Computed values

HSE06 run on Si11C (P-4m2), neutral Cu_i, 48-atom simulation cell, Si-rich chemical potentials (remark: doubtful: it includes the strain energy of another functional's geometry) finished: E_form = 1.74 eV
SevenNet-l3i5 (machine-learned potential) run on CaB2NbO6 (R-3), neutral B vacancy, 40-atom cell, from the pure elements finished: E_form = 0.38 eV
r2SCAN+D3(BJ) run on In5GaTeSe5 (P3m1), neutral V_In (site 1 of 5), 36-atom cell, chemical potentials of the pure elements finished: E_form = 2.12 eV
PET-OMAD-S (machine-learned potential) run on La5Ag2Sn (I4/mcm), neutral V_Sn, 32-atom cell, chemical potentials of the pure elements finished: E_form = 2.83 eV
PET-OMat-S (machine-learned potential) run on Ta3WS7Se (Cm), neutral N_i, 36-atom cell, chemical potentials of the pure elements (remark: doubtful: it includes the strain energy of another functional's geometry) finished: E_form = 1.77 eV
r²SCAN run on ordered Ga0.2Al0.8N (Cm), neutral V_Ga, 50-atom cell, chemical potentials of the pure elements finished: E_form = 7.44 eV
r2SCAN+SOC run on Pt2Cu3Al4 (P2/m), neutral B interstitial, 36-atom cell, from the pure elements (remark: doubtful: it includes the strain energy of another functional's geometry) finished: E_form = 0.87 eV
PBEsol run on LaY2AlC (P4/mmm), neutral C vacancy, 40-atom cell, from the pure elements finished: E_form = 0.71 eV
r2SCAN+SOC run on Pt11In5 (P2/m), neutral V_Pt (site 6 of 7), 32-atom simulation cell, Pt-rich chemical potentials (remark: doubtful: it includes the strain energy of another functional's geometry) finished: E_form = 0.97 eV
PBEsol run on stannite Cu2CdGeS4, neutral V_Cd, 32-atom cell, chemical potentials of the pure elements finished: E_form = 1.98 eV
HSE06 run on ordered CdS0.2Te0.8 (I-4m2), neutral Te_i, 30-atom cell, chemical potentials of the pure elements (remark: doubtful: it includes the strain energy of another functional's geometry) finished: E_form = 1.90 eV
LDA run on TaNb14Ir (Cmmm), neutral V_Nb (site 6 of 6), 32-atom cell, chemical potentials of the pure elements (remark: doubtful: it includes the strain energy of another functional's geometry) finished: E_form = 3.65 eV